NbRh/BAs(001) metal-semiconductor junction by r²SCAN -> interfacial energy 0.93 J m⁻²
ScSi/c-BN(110) metal-semiconductor junction by r²SCAN -> interfacial energy 2.53 J m⁻²
RhBi/H-terminated diamond(111) metal-semiconductor junction by r²SCAN -> interfacial energy -0.62 J m⁻²
PdSn3 on AlGaAs2(001) by r²SCAN -> interfacial energy 0.63 J m⁻²
TiAl3/SiGe(001) metal-semiconductor junction by r²SCAN -> interfacial energy 1.01 J m⁻²
Ti5Si3 on AlN(0001) by r²SCAN -> interfacial energy 1.18 J m⁻²
BaSi/Si(110) metal-semiconductor junction, with W segregated at the interface by r²SCAN -> interfacial energy 0.92 J m⁻²
MgB2/GaN(0001) metal-semiconductor junction by r²SCAN -> interfacial energy -0.56 J m⁻²
VIr/β-Ga2O3(-201) metal-semiconductor junction by r²SCAN -> interfacial energy 1.80 J m⁻²
Rh2Sn/Ge(110) metal-semiconductor junction by r²SCAN -> interfacial energy 0.09 J m⁻²
LuSi/Si(001) metal-semiconductor junction, with Al segregated at the interface by r²SCAN -> interfacial energy 1.09 J m⁻²
TaV2 on ZnO(0001) by r²SCAN -> interfacial energy -1.45 J m⁻²
Ag3Sb/InAlAs2(001) metal-semiconductor junction by r²SCAN -> interfacial energy 0.55 J m⁻²
Mg/F-terminated diamond(001) metal-semiconductor junction by r²SCAN -> interfacial energy -3.20 J m⁻²
Ti5Si3 on Si(110), with segregated Sc by r²SCAN -> interfacial energy 0.07 J m⁻²
Tl on CdTe(001) by r²SCAN -> interfacial energy 0.19 J m⁻²